amorphous In-Ga-Zn-O (In:Ga:Zn = 3:2:1), O atom (bonded to 2 In and 2 Ga at 1.88 to 2.24 Å), pristine structure from quench run 2; LAK on r²SCAN geometries (remark: such values missed their lab check; a learned potential made the glass; the sign means little, as η is near 1); ¹⁷O C_Q 2.74 MHz
elemental silicon, tin at a substitutional site; r2SCAN meta-GGA (remark: may be far off, from a poor partition); tin Bader net charge at a total defect charge of 0 0.15 e
amorphous In-Ga-Zn-O (In:Ga:Zn = 5:1:6), Zn atom (bonded to 4 O; 3.74 Å from the defect) at an O vacancy holding one H (charge +1; as H on metal; the missing O was bonded to 1 In, 1 Ga and 1 Zn; nearest metals Ga at 1.8 Å, Zn at 2.0 Å, In at 2.5 Å, Zn at 3.3 Å and In at 3.8 Å); r2SCAN meta-GGA (remark: such values missed their lab check; a learned potential made the glass); C_Q (e²qQ/h) of ⁶⁷Zn 38.2 MHz; EFG asymmetry parameter η 0.43
amorphous InGaZnO₄ quenched at 270 K/ps, In atom (neighbours O at 2.14, 2.14, 2.16, 2.18 and 2.24 Å; nearest metal Zn at 3.08 Å; 2.29 Å from the defect) at an O vacancy (charge +1; the missing O was bonded to 2 In, 1 Ga and 1 Zn; nearest metals Ga at 1.9 Å, Zn at 2.0 Å, In at 2.2 Å, In at 2.3 Å and Ga at 3.7 Å); LAK on r²SCAN geometries (remark: a learned potential made the glass; it may ionize in a larger cell; this form is never the stable one in HSE06); spin-up minus spin-down s-electron count in the atomic PAW sphere 0.026 electrons; p component of the local spin magnetization in the PAW sphere 0.007 electrons; on-site d spin population (PAW sphere) 0.003 electrons
α-cristobalite SiO₂ (101) with silanol number αOH = 4.9 nm⁻² (single silanols), C atom (in C4H12NO3Si; bonded to 3 H and N; one of 2 alike) of the adsorbed product of the step O-SiMe2(NMe2)* + O3 → O-SiMe(NMe2)(CH2-OOOH)* (earlier: SiMe2(NMe2)2 binds at O-H and loses NMe2 as HNMe2), areal coverage of 0.61 per square nanometer; PBEsol ΔSCF on r²SCAN+rVV10 geometries (remark: not checked against measurements; the product may have lower forms); C 1s BE shift referenced to C attached to 3 H and one N in BDMADMS vapor 0.15 eV
Al(111) (clean surface), C atom (bonded to 3 H and O) of intact adsorbed MeOH, areal coverage of 0.91 per square nanometer; RPBE ΔSCF on r²SCAN+rVV10 geometries (remark: its lab check passed, but had no case like this); BE(C 1s) relative to the Fermi edge with single-line experimental calibration 287.06 eV
the reaction CHCO* → CHC* + O* on Ru(10-11); rev-vdW-DF2 (remark: this method missed its lab check); forward barrier Ea,fwd, referenced to the adsorbed reactant 0.78 eV
polar tetragonal (P4mm) BaTiO₃(001) slab between the (001) faces of two short-circuited platinum electrodes, 21 cation planes thick, ending in TiO2, fcc Pt strained to fit the film, abrupt single-domain model, planes counted from the interface that the polarization points away from; r²SCAN+rVV10 (remark: not checked against measurements); DOS(EF) of cation plane 1 0.12 per eV per cation; DOS(EF) of cation plane 2 0.0078 per eV per cation; DOS(EF) of cation plane 3 0.010 per eV per cation; DOS(EF) of cation plane 4 0.00022 per eV per cation; DOS(EF) of cation plane 5 0.00080 per eV per cation; DOS(EF) of cation plane 6 1.1e-05 per eV per cation